Calculated properties

ferroelectric orthorhombic HfO2, In-for-Hf substitution, total magnetization (μB): 0 for q = -1, 1 for q = -2 | r2SCAN (remark: one charge is never the lowest (negative U); one charge would lose its carrier to a band; such energies were too low in their lab check) | vertical optical ionization energy, electron to the conduction band, initial charge state -2 0.53 eV | vertical PL energy, valence band hole captured by the defect at q = -2 4.40 eV
anatase TiO2 in I41/amd, vacancy of Ti, net spin 1 μB at charge -1 and 0 μB at charge -2, in a metastable form at charge -1 | HISS (remark: one charge is never the lowest (negative U); such values missed their lab check) | vertical optical ionization energy, electron to the conduction band, initial charge state -2 3.97 eV
corundum (Al2O3), Mo-for-Al substitution, total magnetization (μB): 2 for q = -1, 1 for q = -2 | HISS (remark: such values missed their lab check) | vertical optical ionization energy, electron to the conduction band, initial charge state -2 2.07 eV | vertical PL energy, valence band hole captured by the defect at q = -2 7.38 eV
monoclinic ZrO2 in P21/c, Ni-for-Zr substitution, net magnetization 2 μB (q = +2), 1 μB (q = +1), metastable geometry for q = +2 | HISS (remark: the same atoms are lower as another defect; a lower electronic state was found; the host also self-traps holes; such values missed their lab check) | vertical excitation energy from the VBM to the defect level, initial charge state +2 2.22 eV
hexagonal La2O3 in P-3m1, C-for-La substitution, net magnetization 3 μB (q = +4), 2 μB (q = +3), metastable geometry for q = +3 | HSE06 (remark: it has rearranged away from the named sites; the same atoms are lower as another defect; the spin is unsure; the host also self-traps holes; such energies were too low in their lab check) | vertical excitation energy from the VBM to the defect level, initial charge state +4 1.52 eV
beta-Ga2O3 in C2/m, Ca-for-Ga substitution next to an O monovacancy, O site with 3 Ga neighbours at a mean 1.91 Å and Ga site with 6 O neighbours at a mean 2.00 Å, magnetic moment 0 μ_B at q = +1 and 1 μ_B at q = 0 | r2SCAN (remark: one charge is never the lowest (negative U); such energies were too low in their lab check) | vertical optical ionization energy, electron to the conduction band, initial charge state 0 2.39 eV
ZrHfO4 in Pc, Rh-for-Hf substitution, net magnetization 1 μB (q = -2), 0 μB (q = -3), metastable geometry for q = -3 | HSE06 (remark: a lower electronic state was found; such energies were too low in their lab check) | vertical optical ionization energy, electron to the conduction band, initial charge state -3 2.33 eV
ZnGaInO4 in P2/m, W-for-In substitution next to a Zn-on-Ga antisite defect, cations ordered, In site, first shell of 6 O with mean distance 2.19 Å, m_tot = 1 μB at q = +1 and 2 μB at q = 0, metastable (not lowest-energy) state at q = +1 | HISS (remark: such values missed their lab check) | vertical optical ionization energy, electron to the conduction band, initial charge state 0 1.78 eV | vertical PL energy, valence band hole captured by the defect at q = 0 2.27 eV
α-quartz SiO2, Sn-for-Si substitution next to a Si monovacancy, total magnetization (μB): 0 for q = -2, 1 for q = -3 | DD-r²SCAN (remark: the same atoms are lower as another defect; a lower electronic state was found; it has rearranged away from the named sites; one charge is never the lowest (negative U); an unsure charge correction; such values missed their lab check) | vertical optical ionization energy, electron to the conduction band, initial charge state -3 8.70 eV | vertical PL energy, valence band hole captured by the defect at q = -3 1.89 eV
zinc-blende SiGe in F-43m, B on Si's site next to a vacancy of Si, an ordered alloy, net spin 1 μB at charge -2 and 0 μB at charge -3 | HISS (remark: the spin is unsure; the same atoms are lower as another defect; a lower electronic state was found; the pair isn't bound at some charges; such values missed their lab check) | vertical optical ionization energy, electron to the conduction band, initial charge state -3 0.20 eV | vertical PL energy, valence band hole captured by the defect at q = -3 1.15 eV